r2SCAN predicts that Pd₄ZnAl₃ intermetallic (Im-3m, cubic) has a volume of 14.1 Å^3/atom.
r2SCAN gives CaAu₅ intermetallic (P6/mmm, hexagonal) a volume of 20.6 Å^3/atom.